Calculated properties

r²SCAN+rVV10 with HSE06 band edges predicts that N on Se's site in CdZnSe2 in R3m (site 3a at 0 0 0.62, in the growth that favours it most) has a formation energy with Fermi level in mid gap of 2.23 eV.
r²SCAN predicts that the (112) surface of LuTaO4 in I41/a (ending in O over 2 O) has an outer atoms move out from slab middle (O) of -0.10 Å.
r²SCAN predicts that the (111) surface of Sr21In8Pb7 in Fm-3m (ending in In over Sr) has a work function of 3.19 eV.
r²SCAN with HSE06 band edges predicts that an As_{Ga} center in ordered Ga0.875Al0.125As in F-43m, #216 (4a position with (x, y, z) = (0, 0, 0)) (remark: further charges may be stable) has an emission width at 300 K (hole capture at charge 0) of 0.21 eV.
r²SCAN gives Li2Cu2TeO6 (001) in C2/m, #12 (terminated by half a layer of Li, with 2 O, pattern: 2 of 2 that end so beneath, from the bulk band edges) an electron affinity of 2.72 eV.
r²SCAN predicts that a Va_{Si}^{0} center in V3SiC in Cmcm, #63 (Si-rich growth conditions) has a unrelaxed formation energy of 3.23 eV and a change of net moment of 0.0 μB.
r²SCAN predicts that Y2Rh2In3 (001) in C2/m, #12 (In-terminated, with Y beneath) has a surface energy of 1.26 J/m2.
r²SCAN with HSE06 band edges predicts that a V_{Ba} center in BaBiSbO6 in P-31c, #163 (at the chemical potentials of the host's decomposition phases) has a formation energy with Fermi level at valence band top (charge +1) of 3.84 eV and a formation energy with Fermi level at valence band top (charge -2) of 8.40 eV.
r²SCAN predicts that FeSc2S4 (111) in Fd-3m, #227 (terminated by half a layer of Sc, with Fe beneath) has an outer atoms move out from slab middle (Sc) of -0.46 Å.
r²SCAN gives Gd2Tl (10-10) in P63/mmc, #194 (terminated by half a layer of Gd, with GdTl beneath) a work function of 3.11 eV.
r²SCAN predicts that o-ZrRuP (210) (P-terminated, with Zr beneath) has a work function of 3.99 eV.
r²SCAN+rVV10 predicts that the (001) surface of HIO3 in P212121 (ending in O over I) has an outer atoms move out from slab middle (O) of 0.21 Å.
r²SCAN+U+rVV10 predicts that MnSb2F12 in P-1 has an exfoliation energy of 17.7 meV/Å², an exfoliation energy of 29 meV/atom, a layer ionisation energy of 9.26 eV and a layer electron affinity of 5.50 eV.
r²SCAN+U predicts that AgFeV2O7 (001) in P-1, #2 (O-terminated, with Ag beneath) has a surface energy of 0.66 J/m2.
r²SCAN predicts that a random substitutional alloy of Cu2Zn0.75Mg0.25SiS4 in Pmn21, #31 has a mixing energy of 0.8 meV/atom, an interaction parameter of 0.036 eV per shared site, a density of 3.88 g/cm³ and a volume above Vegard's law of 0.0 %.
r²SCAN gives the (110) surface of SrRu4Sb12 in Im-3 (ending in 2 Sb over Ru2Sb2) a work function of 4.73 eV.
r²SCAN with HSE06 band edges gives an Al_{Sn} center in AlSnSbO6 in P-31c, #163 (remark: further charges may be stable) a unpaired electrons (charge 0) of 1 and a unpaired electrons (charge -1) of 0.00.
r²SCAN+rVV10 with HSE06 band edges gives an Al_{Zn} center in Cd2ZnSe2S in Cmc21, #36 a transition level above valence band (+1/0) of 2.00 eV and a transition level below conduction band (+1/0) of 0.02 eV.
r²SCAN with HSE06 band edges predicts that a N_{Se} center in CuZn2AlSe4 in I-42m, #121 (remark: further charges may be stable) has a transition level above valence band (0/-1) of 0.43 eV and a transition level below conduction band (0/-1) of 1.81 eV.
r²SCAN gives the (0001) surface of MnNi4Ga3 in R-3m (ending in half a plane of Ga over Ni) an outer atoms move out from slab middle (Ga) of -0.08 Å.
r²SCAN gives K2NiF4-type Ba2SnO4 (110) (terminated by half a layer of O, with Ba2SnO2 beneath, from the bulk band edges) an electron affinity of 2.41 eV.
r²SCAN gives Sr2ZnGe2O7 melilite (101) (terminated by O (out of GeO), with Sr, O, O, Ge (out of GeO) and O beneath, from the bulk band edges) an ionization potential of 6.23 eV.
HSE06 predicts that Zr on La's site in La3ONS2 in C2/m (site 4i at 0.39 0 0.05) has a transition level above valence band (+1/0) of 2.88 eV and a transition level below conduction band (+1/0) of 0.04 eV.
r²SCAN with HSE06 band edges gives a Si_{P} center in Ag3Sn2Ge3P6 in I-43m, #217 (at the allowed chemical potentials that minimize its formation energy) a formation energy with Fermi level at valence band top (charge 0) of 0.79 eV and a formation energy with Fermi level at valence band top (charge -1) of 0.82 eV.